First-principles data

Task: estimate the detailed balance with unit sticking on r2SCAN+rVV10//rev-vdW-DF2 result for H2O adsorbed on N-terminated ε-TaN(10-11) (remark: the same calculation in rev-vdW-DF2 missed its lab check on binding energies).
Answer: log10 k<sub>des</sub>(200 °C) in s⁻¹ 1.0, log10 k<sub>des</sub>(300 °C) in s⁻¹ 3.5 and log10 k<sub>des</sub>(400 °C) in s⁻¹ 5.2

Task: estimate the rev-vdW-DF2//r2SCAN+rVV10 result for the etch step (*Ge)(*Si)(*SiF)SiF + HF(g) → (*Ge)(*SiF)SiF2 + *SiH (HF breaking the Si-Si back bond; Ge in place of one of the site's Si neighbours) on F-terminated Si(100)-(2×1) (one F per dimer atom) (1.18 nm² cell) (remark: not checked against measurements).
Answer: energy change on adsorption of the intact reactant (negative if bound) -0.36 eV and product energy relative to the separated reactants -0.70 eV

Q: What does r2SCAN molecular dynamics give for one impact of a neutral 48 eV Ar atom on (0001)-oriented graphite (incident along the normal, on a line that passes 0.08 Å from C at the top and 1.36 Å from C at the top, slab at 0 K, depths below the host's highest atom, negative above it) (remark: one trajectory, not a mean)?
A: The net potential-energy increase ΔE<sub>p</sub> after 177.6 fs is 14.00 eV and the net potential-energy increase ΔE<sub>p</sub> after 259.8 fs is 15.14 eV.

Task: estimate the DFT-PBEsol result for the migration of a lattice Y atom into a neighboring V_Y site in orthorhombic YSi (yttrium monosilicide) [Cmcm] (3.54 Å jump with fractional vector 0, 0.28, -0.5) (remark: not checked against measurements).
Answer: energy barrier E<sub>b</sub> 2.71 eV

Task: estimate the r2SCAN-D4//ωB97X-D3(BJ) result for the gas-phase dissociative electron attachment e⁻ + RhI → Rh⁻ + I (remark: not checked against measurements; includes a large, rough spin-orbit shift; an atom's spin-orbit lowering may be too small).
Answer: E<sub>th</sub> (thermochemical, 0 K) 1.67 eV

Q: What does rev-vdW-DF2//r2SCAN+rVV10 give for the reaction Ru(EtCp)2 → C14H17Ru* + H* (by C-H scission; Ru(EtCp)2 = bis(ethylcyclopentadienyl)ruthenium) at a full inhibitor layer of butanethiol (bound by BuSH → C4H9S* + ½ H2; 5.7 per nm²), less one molecule per cell, on bare Ru(0001) (1.57 nm² cell) (remark: not checked against measurements)?
A: The energy change of reaction from isolated reactants to adsorbed products is 0.14 eV.

Task: estimate the r2SCAN+rVV10//rev-vdW-DF2 result for the reaction MoHCp2* → MoCp2* + H* on Mo/Si-terminated tetragonal MoSi2(110) (remark: this method puts whole depositions too far uphill).
Answer: ΔE<sub>rxn</sub> (species adsorbed separately) 0.00 eV

Q: What does DFT-r2SCAN give for an O atom (bonded to 2 Ga and 1 Zn; 3.46 Å from the defect) at an O vacancy (charge 0; the missing O was bonded to 3 Ga; nearest metals Ga at 1.6 Å, Ga at 1.7 Å, Ga at 2.4 Å, Ga at 2.8 Å and Ga at 3.2 Å) in amorphous InGaZnO_x (In/Ga/Zn molar ratio 1/4/1) (remark: such values missed their lab check; a learned potential made the glass)?
A: The C_Q (e²qQ/h) of ¹⁷O is 5.81 MHz and the EFG asymmetry parameter η is 0.28.